First-principles data

## CuHfSiAs (P4/nmm, No. 129)
r2SCAN+SOC results
remark: The undoped crystal's own electrons and holes change the coefficient by 10 μV/K or more up to 10²¹ per cm³ at 300 K, up to 10²¹ at 600 K and up to 10²¹ at 900 K, and the second set's often at heavier doping and lower temperature too. Those values, of which some even have their sign reversed, hang on the overlap, and on giving electrons and holes the same relaxation time. r2SCAN can close a real gap
undoped Seebeck coefficient with scattering by density of states (300 K): 4 μV/K
undoped Seebeck coefficient with scattering by density of states (600 K): 5 μV/K
undoped Seebeck coefficient with scattering by density of states (900 K): 4 μV/K

## NbAu₃Te₄ (P-43m, No. 215)
HSE06+SOC results
undoped Seebeck coefficient with scattering by density of states (900 K): 787 μV/K

## BaSb₂ (P2₁/m, No. 11)
r2SCAN+SOC results
remark: The undoped crystal's own electrons and holes change the coefficient by 10 μV/K or more up to 10²⁰ per cm³ at 300 K, up to 10²⁰ at 600 K and up to 10²⁰ at 900 K, and the second set's often at heavier doping and lower temperature too. Those values, of which some even have their sign reversed, hang on the overlap, and on giving electrons and holes the same relaxation time. r2SCAN can close a real gap
undoped Seebeck coefficient with scattering by density of states (300 K): 12 μV/K

## TaNiTe5 (Cmcm)
r2SCAN+SOC results
remark: The undoped crystal's own electrons and holes change the coefficient by 10 μV/K or more up to 10²¹ per cm³ at 300 K, up to 10²¹ at 600 K and up to 10²¹ at 900 K, and the second set's often at heavier doping and lower temperature too. Those values, of which some even have their sign reversed, hang on the overlap, and on giving electrons and holes the same relaxation time. r2SCAN can close a real gap. HSE06 gives these bands no gap
undoped Seebeck coefficient with scattering by density of states (600 K): -4 μV/K
undoped Seebeck coefficient with scattering by density of states (900 K): -9 μV/K

## CdO (R3m, No. 160)
HSE06+SOC results
undoped Seebeck coefficient with scattering by density of states (600 K): -853 μV/K
undoped Seebeck coefficient with scattering by density of states (900 K): -554 μV/K

## GaCaGe (P6₃/mmc, No. 194)
r2SCAN+SOC results
remark: The undoped crystal's own electrons and holes change the coefficient by 10 μV/K or more up to 10²¹ per cm³ at 300 K, up to 10²¹ at 600 K and up to 10²¹ at 900 K, and the second set's often at heavier doping and lower temperature too. Those values, of which some even have their sign reversed, hang on the overlap, and on giving electrons and holes the same relaxation time. r2SCAN can close a real gap. HSE06 gives these bands no gap
undoped Seebeck coefficient with scattering by density of states (300 K): -1 μV/K

## Ga₂Ca₂Se₂S₃ (P-3m1, No. 164)
r2SCAN+SOC results
undoped Seebeck coefficient with scattering by density of states (600 K): -1095 μV/K

## Pt4SeS3 (P-4m2)
HSE06+SOC results
undoped Seebeck coefficient with scattering by density of states (600 K): -97 μV/K

## RbSb₂Se₄ (P-1, No. 2)
r2SCAN+SOC results
remark: The undoped crystal's own electrons and holes change the coefficient by 10 μV/K or more up to 10¹⁸ per cm³ at 900 K, and the second set's often at heavier doping and lower temperature too. Those values hang on the gap, and on giving electrons and holes the same relaxation time. r2SCAN usually makes a gap too narrow. HSE06 gives these bands a gap of 1.56 eV
undoped Seebeck coefficient with scattering by density of states (900 K): 63 μV/K

## beta-Zr₂N₂S
HSE06+SOC results
undoped Seebeck coefficient with scattering by density of states (900 K): 136 μV/K

## CuZr₂Ge₄ (Cmcm, No. 63)
r2SCAN+SOC results
remark: The undoped crystal's own electrons and holes change the coefficient by 10 μV/K or more up to 10²¹ per cm³ at 300 K, up to 10²¹ at 600 K and up to 10²¹ at 900 K, and the second set's often at heavier doping and lower temperature too. Those values hang on the overlap, and on giving electrons and holes the same relaxation time
undoped Seebeck coefficient with scattering by density of states (600 K): -20 μV/K
undoped Seebeck coefficient with scattering by density of states (900 K): -23 μV/K

## AgLaSrTe₂S (Cmcm, No. 63)
HSE06+SOC results
undoped Seebeck coefficient with scattering by density of states (600 K): -78 μV/K

## ScCuBaSe₃ (Cmcm, No. 63)
HSE06+SOC results
undoped Seebeck coefficient with scattering by density of states (600 K): -9 μV/K

## MoCu₂Te₄ (I-42m, No. 121)
HSE06+SOC results
undoped Seebeck coefficient with scattering by density of states (600 K): 508 μV/K
undoped Seebeck coefficient with scattering by density of states (900 K): 373 μV/K

## ScY₃S₆ (P2₁/m, No. 11)
r2SCAN+SOC results
undoped Seebeck coefficient with scattering by density of states (600 K): 58 μV/K

## SnN₂S₂ (C2/m, No. 12)
r2SCAN+SOC results
undoped Seebeck coefficient with scattering by density of states (900 K): -952 μV/K

## Pb₂O₃ (Cmcm, No. 63)
r2SCAN+SOC results
remark: The undoped crystal's own electrons and holes change the coefficient by 10 μV/K or more up to 10¹⁸ per cm³ at 900 K, and the second set's often at heavier doping and lower temperature too. Those values hang on the gap, and on giving electrons and holes the same relaxation time. r2SCAN usually makes a gap too narrow. HSE06 gives these bands a gap of 1.86 eV
undoped Seebeck coefficient with scattering by density of states (600 K): -1051 μV/K

## antiperovskite AlDy₃C
HSE06 results
undoped Seebeck coefficient with scattering by density of states (300 K): 10 μV/K
undoped Seebeck coefficient with scattering by density of states (600 K): 0 μV/K
undoped Seebeck coefficient with scattering by density of states (900 K): -15 μV/K

## AgBaAs (P6₃/mmc, No. 194)
HSE06+SOC results
undoped Seebeck coefficient with scattering by density of states (300 K): -251 μV/K

## Pt₃ZnO₆ (Cmmm, No. 65)
r2SCAN+SOC results
remark: The undoped crystal's own electrons and holes change the coefficient by 10 μV/K or more up to 10¹⁹ per cm³ at 600 K and up to 10²⁰ at 900 K, and the second set's often at heavier doping and lower temperature too. Those values hang on the gap, and on giving electrons and holes the same relaxation time. r2SCAN usually makes a gap too narrow. HSE06 gives these bands a gap of 1.12 eV
undoped Seebeck coefficient with scattering by density of states (300 K): 152 μV/K

## Ba5In4Te4S7 (Imm2)
HSE06+SOC results
undoped Seebeck coefficient with scattering by density of states (900 K): -986 μV/K

## BiZnBa₂P (P2₁/m, No. 11)
HSE06+SOC results
undoped Seebeck coefficient with scattering by density of states (300 K): 1056 μV/K

## TiFeCoGa (F-43m)
HSE06+SOC results
undoped Seebeck coefficient with scattering by density of states (600 K): 821 μV/K
undoped Seebeck coefficient with scattering by density of states (900 K): 560 μV/K

## AlIn₃F₆ (Fmmm, No. 69)
r2SCAN+SOC results
remark: The undoped crystal's own electrons and holes change the coefficient by 10 μV/K or more up to 10¹⁸ per cm³ at 900 K, and the second set's often at heavier doping and lower temperature too. Those values hang on the gap, and on giving electrons and holes the same relaxation time. r2SCAN usually makes a gap too narrow. HSE06 gives these bands a gap of 1.75 eV
undoped Seebeck coefficient with scattering by density of states (600 K): -146 μV/K